InAgCl₄ (C2/m, monoclinic) / PET-OMAD-S+D3(BJ) (machine-learned potential) / volume 23.3 A^3/atom